When TaMo2O6 (P42/mnm) is calculated with r2SCAN meta-GGA, the volume per atom is 11.5 Å^3/atom.